Calculated properties

Within rev-vdW-DF2//r²SCAN+rVV10, the etch step (*CH2)2(*O)SiF + H(g) → (*CH2)2SiF• + *OH (H• breaking the Si-O back bond, from the O side; CH2 in place of two of the site's O neighbours) on SiO2(101) surface in the α-cristobalite phase with a silanol number of 4.9 OH/nm² (single silanols) (simulation cell of 1.63 nm²) (remark: not checked against measurements) is found to have a reactant adsorption energy (negative if bound) of -0.09 eV, a ΔE (separated reactants → product) of 0.87 eV and a ΔEr for the best of the sites examined (separated reactants to product) of 0.60 eV.

The reaction Ga(C2H5)3(g) → Ga(C2H5)2* + C2H5* (dissociative adsorption; Ga(C2H5)2 goes to the N atom and C2H5 to the In atom) at two top atoms that face each other across a trough (bare In and bare N) on clean InN(10-10) surface (A = 1.61 nm² per surface cell) was studied in r²SCAN+rVV10 (remark: not checked against measurements), where its adsorption energy before reaction (negative if bound) equals -2.23 eV and its reaction energy ΔE, separated reactants → product equals -2.44 eV.